Ba₅In₄S₇Te₄ [Imm2], temperature: 300
functional: HSE06 hybrid DFT
highest principal lattice thermal conductivity at 300 K from the Peierls–Boltzmann equation with the HSE06 hybrid functional: 1.88 W/(m·K)
average isotopically pure lattice thermal conductivity at 300 K (BTE, HSE06): 1.09 W/(m·K)
Γ_4ph/Γ_total of heat-carrying modes (300 K, BTE, HSE06): 14.6 %
κ-weighted median phonon MFP (HSE06, BTE, 300 K): 15.6 nm
a-axis lattice thermal conductivity at 300 K (BTE, HSE06): 1.88 W/(m·K)
lattice contribution to the thermal conductivity along b at 300 K (Boltzmann transport, HSE06 hybrid functional): 0.59 W/(m·K)

BaGa₂O₄ [P2₁/m], temperature: 300
functional: HSE06 hybrid DFT
highest principal lattice thermal conductivity at 300 K from the Peierls–Boltzmann equation with the HSE06 hybrid functional: 7.36 W/(m·K)
average isotopically pure lattice thermal conductivity at 300 K (BTE, HSE06): 5.47 W/(m·K)
Γ_4ph/Γ_total of heat-carrying modes (300 K, BTE, HSE06): 6.7 %
κ-weighted median phonon MFP (HSE06, BTE, 300 K): 22.6 nm
a-axis lattice thermal conductivity at 300 K (BTE, HSE06): 7.35 W/(m·K)
lattice contribution to the thermal conductivity along b at 300 K (Boltzmann transport, HSE06 hybrid functional): 5.63 W/(m·K)

AgO₂Sm [R3̄m]
functional: HSE06 hybrid DFT
highest principal lattice thermal conductivity at 300 K from the Peierls–Boltzmann equation with the HSE06 hybrid functional: 19.79 W/(m·K)

CaGa₄O₇ [C2/c], temperature: 300
functional: HSE06 hybrid DFT
highest principal lattice thermal conductivity at 300 K from the Peierls–Boltzmann equation with the HSE06 hybrid functional: 11.00 W/(m·K)
average isotopically pure lattice thermal conductivity at 300 K (BTE, HSE06): 8.50 W/(m·K)
Γ_4ph/Γ_total of heat-carrying modes (300 K, BTE, HSE06): 7.2 %
κ-weighted median phonon MFP (HSE06, BTE, 300 K): 48.4 nm
a-axis lattice thermal conductivity at 300 K (BTE, HSE06): 7.21 W/(m·K)
lattice contribution to the thermal conductivity along b at 300 K (Boltzmann transport, HSE06 hybrid functional): 7.12 W/(m·K)

rhombohedral AlF₃
functional: HSE06 hybrid DFT
highest principal lattice thermal conductivity at 300 K from the Peierls–Boltzmann equation with the HSE06 hybrid functional: 19.79 W/(m·K)

monoclinic AlNbO₄ [C2/m]
functional: HSE06 hybrid DFT
highest principal lattice thermal conductivity at 300 K from the Peierls–Boltzmann equation with the HSE06 hybrid functional: 21.73 W/(m·K)

wurtsalt N₂ZnZr, temperature: 300
functional: HSE06 hybrid DFT
highest principal lattice thermal conductivity at 300 K from the Peierls–Boltzmann equation with the HSE06 hybrid functional: 9.42 W/(m·K)
average isotopically pure lattice thermal conductivity at 300 K (BTE, HSE06): 9.47 W/(m·K)
Γ_4ph/Γ_total of heat-carrying modes (300 K, BTE, HSE06): 9.0 %
κ-weighted median phonon MFP (HSE06, BTE, 300 K): 23.0 nm
a-axis lattice thermal conductivity at 300 K (BTE, HSE06): 9.42 W/(m·K)
lattice contribution to the thermal conductivity along b at 300 K (Boltzmann transport, HSE06 hybrid functional): 9.42 W/(m·K)

Li2SiO3 [Cmc21], temperature: 300
functional: HSE06 hybrid DFT
highest principal lattice thermal conductivity at 300 K from the Peierls–Boltzmann equation with the HSE06 hybrid functional: 14.11 W/(m·K)
average isotopically pure lattice thermal conductivity at 300 K (BTE, HSE06): 11.70 W/(m·K)
Γ_4ph/Γ_total of heat-carrying modes (300 K, BTE, HSE06): 7.6 %
κ-weighted median phonon MFP (HSE06, BTE, 300 K): 40.4 nm
a-axis lattice thermal conductivity at 300 K (BTE, HSE06): 9.64 W/(m·K)
lattice contribution to the thermal conductivity along b at 300 K (Boltzmann transport, HSE06 hybrid functional): 10.89 W/(m·K)

AsNbO₅ [P4/n], temperature: 300
functional: HSE06 hybrid DFT
highest principal lattice thermal conductivity at 300 K from the Peierls–Boltzmann equation with the HSE06 hybrid functional: 9.80 W/(m·K)
average isotopically pure lattice thermal conductivity at 300 K (BTE, HSE06): 8.03 W/(m·K)
Γ_4ph/Γ_total of heat-carrying modes (300 K, BTE, HSE06): 8.0 %
κ-weighted median phonon MFP (HSE06, BTE, 300 K): 29.9 nm
a-axis lattice thermal conductivity at 300 K (BTE, HSE06): 9.80 W/(m·K)
lattice contribution to the thermal conductivity along b at 300 K (Boltzmann transport, HSE06 hybrid functional): 9.80 W/(m·K)

AgAlO₂ [Pna2₁]
functional: HSE06 hybrid DFT
highest principal lattice thermal conductivity at 300 K from the Peierls–Boltzmann equation with the HSE06 hybrid functional: 2.20 W/(m·K)

InSnTe [R3̄m], temperature: 300
functional: HSE06+D3
highest principal lattice thermal conductivity at 300 K from the Peierls–Boltzmann equation with the HSE06 hybrid functional: 6.34 W/(m·K)
average isotopically pure lattice thermal conductivity at 300 K (BTE, HSE06): 4.87 W/(m·K)
Γ_4ph/Γ_total of heat-carrying modes (300 K, BTE, HSE06): 14.5 %
κ-weighted median phonon MFP (HSE06, BTE, 300 K): 67.7 nm
a-axis lattice thermal conductivity at 300 K (BTE, HSE06): 6.34 W/(m·K)
lattice contribution to the thermal conductivity along b at 300 K (Boltzmann transport, HSE06 hybrid functional): 6.34 W/(m·K)

O₆Sn₂Ti [P4₂/mnm]
functional: HSE06 hybrid DFT
highest principal lattice thermal conductivity at 300 K from the Peierls–Boltzmann equation with the HSE06 hybrid functional: 20.95 W/(m·K)

CuGaTe₄Zn₂ [I4̄2m]
functional: HSE06 hybrid DFT
highest principal lattice thermal conductivity at 300 K from the Peierls–Boltzmann equation with the HSE06 hybrid functional: 10.90 W/(m·K)

Cr2SiO4 [Fddd], temperature: 300
functional: HSE06 hybrid DFT
remark: without scattering by spins
highest principal lattice thermal conductivity at 300 K from the Peierls–Boltzmann equation with the HSE06 hybrid functional: 22.96 W/(m·K)
average isotopically pure lattice thermal conductivity at 300 K (BTE, HSE06): 14.81 W/(m·K)
a-axis lattice thermal conductivity at 300 K (BTE, HSE06): 14.81 W/(m·K)
lattice contribution to the thermal conductivity along b at 300 K (Boltzmann transport, HSE06 hybrid functional): 6.39 W/(m·K)
lattice thermal conductivity along the c axis at 300 K (BTE, HSE06): 22.96 W/(m·K)

AlSbTeZn [R3m], temperature: 300
functional: HSE06+D3
highest principal lattice thermal conductivity at 300 K from the Peierls–Boltzmann equation with the HSE06 hybrid functional: 18.54 W/(m·K)
average isotopically pure lattice thermal conductivity at 300 K (BTE, HSE06): 18.60 W/(m·K)
Γ_4ph/Γ_total of heat-carrying modes (300 K, BTE, HSE06): 17.0 %
κ-weighted median phonon MFP (HSE06, BTE, 300 K): 137.0 nm
a-axis lattice thermal conductivity at 300 K (BTE, HSE06): 18.54 W/(m·K)
lattice contribution to the thermal conductivity along b at 300 K (Boltzmann transport, HSE06 hybrid functional): 18.54 W/(m·K)

S₂Tb₂Te [Pnma], temperature: 300
functional: HSE06 hybrid DFT
highest principal lattice thermal conductivity at 300 K from the Peierls–Boltzmann equation with the HSE06 hybrid functional: 2.92 W/(m·K)
average isotopically pure lattice thermal conductivity at 300 K (BTE, HSE06): 2.00 W/(m·K)
Γ_4ph/Γ_total of heat-carrying modes (300 K, BTE, HSE06): 7.4 %
κ-weighted median phonon MFP (HSE06, BTE, 300 K): 10.8 nm
a-axis lattice thermal conductivity at 300 K (BTE, HSE06): 1.43 W/(m·K)
lattice contribution to the thermal conductivity along b at 300 K (Boltzmann transport, HSE06 hybrid functional): 2.92 W/(m·K)

Ruddlesden–Popper Sr3Ti2O7 [I4/mmm]
functional: HSE06 hybrid DFT
highest principal lattice thermal conductivity at 300 K from the Peierls–Boltzmann equation with the HSE06 hybrid functional: 5.34 W/(m·K)

GePN3 [P21]
functional: HSE06 hybrid DFT
highest principal lattice thermal conductivity at 300 K from the Peierls–Boltzmann equation with the HSE06 hybrid functional: 65.83 W/(m·K)

GaO₆Y₃ [Cmc2₁]
functional: HSE06 hybrid DFT
highest principal lattice thermal conductivity at 300 K from the Peierls–Boltzmann equation with the HSE06 hybrid functional: 6.24 W/(m·K)

spinel CoCr₂O₄, temperature: 300
functional: HSE06 hybrid DFT
remark: without scattering by spins
highest principal lattice thermal conductivity at 300 K from the Peierls–Boltzmann equation with the HSE06 hybrid functional: 54.60 W/(m·K)
average isotopically pure lattice thermal conductivity at 300 K (BTE, HSE06): 55.29 W/(m·K)
a-axis lattice thermal conductivity at 300 K (BTE, HSE06): 54.60 W/(m·K)
lattice contribution to the thermal conductivity along b at 300 K (Boltzmann transport, HSE06 hybrid functional): 54.60 W/(m·K)
lattice thermal conductivity along the c axis at 300 K (BTE, HSE06): 54.60 W/(m·K)

hexagonal perovskite Ba₅O₁₅Ta₄
functional: HSE06 hybrid DFT
highest principal lattice thermal conductivity at 300 K from the Peierls–Boltzmann equation with the HSE06 hybrid functional: 3.01 W/(m·K)